Simulation summary

MoOF3(ads) → MoF3(ads) + O(ads) on the Mo(111) surface; RPBE//rev-vdW-DF2 (remark: this method puts whole depositions too far uphill); reaction energy (each species adsorbed separately): -0.46 eV
the reaction CH3CO* → CH3C* + O* on Ru(10-11); RPBE//rev-vdW-DF2 (remark: not checked against measurements); reaction energy (each species adsorbed separately): -1.14 eV